Task: estimate the r2SCAN+D3(BJ) result for a sheet of Hf3ZrSe6Te2 in Cm (1 layer).
Answer: IP 5.25 eV